DFT results

crystal, symmetry, system, functional, remark, result, lab value
Ca2GaSi3, Imm2, -, DFT (r2SCAN), -, theoretical density 3.14 g/cm³; energy above the convex hull of competing phases 18 meV atom⁻¹; cohesive energy 3.97 eV per atom; N(EF) 0.30 per eV per atom, -
Cd2ScIn5O10F2, I212121, -, r2SCAN+rVV10, -, mean atomic volume 13 Å³/atom, -
Li2PdH2, I4/mmm, -, DFT (r2SCAN), -, weighted surface energy γ̄ (Wulff shape) 0.48 J/m^2; Wulff area fraction of the main facet family 49 %; flatness of the Wulff construction 1.83; elongation of the Wulff polyhedron 1; sphericity of the Wulff shape 0.80; formation energy at a particle size of 5 nm -0.419 eV per atom, -
cotunnite-type CaH2, Pnma, -, DFT (r2SCAN), -, theoretical density 1.98 g/cm³; cohesive energy 2.92 eV per atom, "density 1.9 g/cm³ (orthorhombic, calculated from unit cell), cohesive energy 2.75 eV per atom"
Zn3Ge7P6, I-43m, -, DFT (r2SCAN), -, theoretical density 4.48 g/cm³; energy above the convex hull of competing phases 7 meV atom⁻¹; cohesive energy 3.45 eV per atom, -
Zr5InB8Bi, P3m1, -, r2SCAN+rVV10, -, G 99 GPa; elastic modulus 236 GPa, -
Hf2V2O9, Cmce, -, DFT (r2SCAN), -, EST (electron) 0.87 eV; energy of the self-trapped electron level below the conduction band edge 1.94 eV; small electron polaron binding energy on a metal or metalloid site 0.87 eV, -
Cs2SiSe3, C2/m, hydrogen in an interstitial position, "r2SCAN+rVV10, against HSE06's band edges", -, "donor transition level below the conduction band minimum 1.87 eV; acceptor level above the VBM 1.28 eV; deepest defect transition level, from the nearer of the VBM and CBM 1.28 eV", -
KCu3S2, P-3m1, neutral Cu vacancy, DFT (r2SCAN), -, vacancy-induced change in total magnetic moment 0.00 μ_B, -
LiAlSi2C3, Cmc21, -, hybrid DFT (HSE06), -, theoretical direct gap Eg^dir 3.19 eV, -
Hf5Sb3, P63/mcm, -, DFT (r2SCAN), -, E_form -0.5 eV per atom, -
CsK7, Fm-3m, (111) surface plane, DFT (r2SCAN), perhaps lowered by a distortion, surface formation energy 0.1 J/m^2, -
zinc tantalate, C2, (001) surface plane, DFT-PBEsol, -, surface formation energy 0.5 J/m^2, -
AgAsSe, Pnma, -, hybrid DFT (HSE06), -, theoretical direct gap Eg^dir 0.10 eV; theoretical fundamental gap including spin–orbit effects 0.00 eV, -
Hf4Nb8TlSi12Sb8Te4, Cm, -, r2SCAN+rVV10, -, net magnetic moment μ 0.0 μ_B/atom, -
Na2O2, Cmce, -, DFT (r2SCAN), -, E_form -1.2 eV per atom, Na2O2 (P-62m): formation enthalpy -505 kJ/mol (298 K)
GeSBrCl, Pna21, -, DFT (r2SCAN), -, theoretical direct gap Eg^dir 3.70 eV; theoretical fundamental gap including spin–orbit effects 3.58 eV, -
Rb3BO4, P21/c, (001) surface plane, DFT (r2SCAN), -, surface formation energy 0.3 J/m^2, -
K4Mg2SiAs4, I-42m, -, hybrid DFT (HSE06), -, theoretical direct gap Eg^dir 2.42 eV, -
Au4Hf3O8, R-3m, -, DFT (r2SCAN), -, G 39 GPa; elastic modulus 105 GPa, -
Ag2MgSn2Cl8, C2/m, -, hybrid DFT (HSE06), -, valence-band Nv*K* at the HSE06 level 3.3; smallest eigenvalue of the HSE06 hole effective mass tensor 1.43 m_e; largest principal hole effective mass (HSE06) 4.34 m_e; minimum same-k energy spacing between the topmost valence band and the next near the valence band maximum in HSE06 0.03 eV; assured Nv*K* for holes (HSE06) 2.5; assured hole density-of-states effective mass (HSE06) 4.20 m_e, -
W3MoC4, P-6m2, -, DFT-PBEsol, -, theoretical density 14.08 g/cm³; energy above the convex hull of competing phases 1 meV atom⁻¹; N(EF) 0.17 per eV per atom, -
CsLiNi6Sb2O12, C2/m, -, r2SCAN+U, -, G 28 GPa; elastic modulus 75 GPa, -
SmRu2Si2, I4/mmm, (001) surface plane, DFT (LDA), -, surface formation energy 1.8 J/m^2, -